Calculated properties

Within r2SCAN, ZnMg2Ca2 (space group R-3m) is found to have a DOS at the Fermi level of 0.64 per eV per atom.
Pd6NbTe (space group P4/mmm) was studied in r2SCAN, where its DOS at the Fermi level equals 0.45 per eV per atom.
Within r2SCAN, InZn28 (space group I-43m) is found to have a DOS at the Fermi level of 0.26 per eV per atom.
Within r2SCAN, IrTi3N (space group Imma) is found to have a DOS at the Fermi level of 0.34 per eV per atom.
Within r2SCAN, GaCuRh2Y4 (space group P4/mmm) is found to have a DOS at the Fermi level of 0.60 per eV per atom.
Within r2SCAN, La3Ag2In (space group P-3m1) is found to have a DOS at the Fermi level of 0.81 per eV per atom.
Within r2SCAN, ordered CaIn4.5Ga0.5 (space group P4/mmm) is found to have a DOS at the Fermi level of 0.43 per eV per atom.
Within r2SCAN, YCoAl (space group P-62m) is found to have a DOS at the Fermi level of 0.62 per eV per atom.
FeMnYB2 (space group I-4m2) was studied in r2SCAN, where its DOS at the Fermi level equals 0.43 per eV per atom.
Within r2SCAN, Mg2NiRhP2 (space group Ibam) is found to have a DOS at the Fermi level of 0.48 per eV per atom.
Within r2SCAN, Ga5RhU (space group P4/mmm) is found to have a DOS at the Fermi level of 0.38 per eV per atom.
Within r2SCAN, AlMo5Nb6 (space group Immm) is found to have a DOS at the Fermi level of 0.57 per eV per atom.
Within r2SCAN+rVV10, Ba2AsSe5 (space group Cm) is found to have a DOS at the Fermi level of 0.21 per eV per atom.
Fe8Co2Ge (space group C2/m) was studied in r2SCAN, where its DOS at the Fermi level equals 0.49 per eV per atom.
Sr2LaPd4Sn3 (space group P-4m2) was studied in r2SCAN, where its DOS at the Fermi level equals 0.49 per eV per atom.
1T-NbS2 (space group P-3m1) was studied in r2SCAN+rVV10, where its DOS at the Fermi level equals 0.64 per eV per atom.
Within r2SCAN, Al3Sc5C4 (space group P4/mbm) is found to have a DOS at the Fermi level of 0.28 per eV per atom.
Within r2SCAN, AlZr5 (space group P4/mmm) is found to have a DOS at the Fermi level of 1.08 per eV per atom.
La5BiTe5 (space group C2/m) was studied in r2SCAN+rVV10, where its DOS at the Fermi level equals 0.38 per eV per atom.
Within r2SCAN, SnSc (space group I4_1/amd) is found to have a DOS at the Fermi level of 0.27 per eV per atom.
Al2Au4MgSc (space group R-3m) was studied in r2SCAN, where its DOS at the Fermi level equals 0.37 per eV per atom.
Within r2SCAN, Ga2Sc2Y (space group P4/mbm) is found to have a DOS at the Fermi level of 0.43 per eV per atom.
Y3Pd2AuIn3 (space group P-62m) was studied in r2SCAN, where its DOS at the Fermi level equals 0.57 per eV per atom.
FeAg2O4 (space group Fddd) was studied in r2SCAN+U, where its DOS at the Fermi level equals 0.21 per eV per atom.